Simulation summary

According to r²SCAN+rVV10+SOC, a neutral vacant molybdenum site in Ta3W4Mo2 (#164) (36-atom cell) has a density of states within about 0.4 eV of the Fermi energy of 0.599 states/eV per atom.

According to r²SCAN+SOC, a (10-10) slab of ThPtAl (#189) (6.2 Å film) has a density of states within about 0.2 eV of the Fermi energy of 0.915 states/eV per atom.

At the r²SCAN+D4 level, a fluorine-on-oxygen substitution (site 2 of 4) in JBW zeolite SiO2 (1 in 24) shows a cell spin magnetic moment of 1 μB.

According to r²SCAN+rVV10, a (110) slab of HfTa2Mn3 (#123) (8.6 Å film) has a theoretical energy gap of 0.0 eV.

According to LDA, a (010) slab of TiMnSb (#62) (3.8 Å film) (remark: doubtful) has a theoretical energy gap of 0.0 eV.

At the HSE06 level, BaCaCoNaN (#74) (remark: doubtful: the cell and its end members may not have kept one structure) shows a mixing energy relative to Ba2CoNaN and Ca2CoNaN in the P4/mmm structure of 50.69 meV per atom.

At the r²SCAN+D3(BJ) level, a neutral silicon antisite on the indium site in Ca3CuIn3Si2 (#157) (27-atom cell, from the pure elements) shows a formation energy of 0.7 eV.

At the optB86b-vdW level, the (110) surface of TaMn2Si (Fm-3m) (8.2 Å film) shows a net magnetic moment μ of 0.4 μ_B/atom.